DFT results

crystal; case; theory; remark; E_def of the sheet [eV]
one Y atom on free-standing monolayer 1H-MoS2 with two S vacancies, one in each face and as close as they can be; at the transition state for passing through; r2SCAN+rVV10; -; 5.30
single Mn atom on suspended monolayer h-BN with a six-atom nanopore (one ring missing), 6 rim atoms each saturated by one H; at the saddle point for penetration through the sheet; r2SCAN+rVV10; -; 1.56
single V atom on freestanding 1H-phase WSe2 monolayer with two Se vacancies on opposite faces at nearest sites; at the saddle point for penetration through the sheet; r2SCAN+rVV10; -; 3.62
one copper atom on an unsupported GaS monolayer with one sulfur vacancy on the upper side; at the saddle point for penetration through the sheet; r2SCAN+rVV10; -; 1.40
single Au adatom on suspended single-layer 1H-MoS2 containing one S vacancy in its upper face, at 4% biaxial tension; at the saddle point for penetration through the sheet; r2SCAN+rVV10; -; 2.81
single Mo atom on a freestanding h-BN sheet, one layer thick, with one N atom removed; at the saddle point for penetration through the sheet; r2SCAN+rVV10; -; 6.27
Zr single atom + V_S(top) in free-standing 1H-MoS2 monolayer; at the saddle point for penetration through the sheet; r2SCAN+rVV10; -; 7.20
single tin adatom on suspended monolayer PtS2 (1T polytype) without defects; at the saddle point for penetration through the sheet; r2SCAN+rVV10; -; 7.31
single K adatom on a free-standing pristine 1H-WS2 monolayer; at the saddle point for penetration through the sheet; r2SCAN+rVV10; -; 9.01
single Zn adatom on a free-standing pristine 1H-MoTe2 monolayer; at the saddle point for penetration through the sheet; r2SCAN+rVV10; -; 2.27
single Cu adatom on a free-standing pristine 1H-NbS2 monolayer; at the saddle point for penetration through the sheet; rev-vdW-DF2; -; 3.63
one Hf atom on free-standing monolayer h-BN with a single B vacancy; at the transition state for passing through; r2SCAN+rVV10; -; 1.88
single W adatom on a free-standing pristine 1H-MoS2 monolayer; at the saddle point for penetration through the sheet; r2SCAN+rVV10; -; 9.36
one Al adatom on free-standing monolayer 1H-MoS2 with a 21.8° pentagon-heptagon tilt boundary containing Mo-Mo bonds; at the saddle point for penetration through the sheet; r2SCAN+rVV10; the top is a crossing of two electronic states; 0.30
single aluminum adatom on suspended monolayer PtSe2 (1T polytype) without defects; at the saddle point for penetration through the sheet; r2SCAN+rVV10; -; 4.05
lone potassium atom on a free-standing one-layer 1T-TiS2 membrane with one missing S atom in the top face; at the saddle point for penetration through the sheet; r2SCAN+rVV10; -; 4.27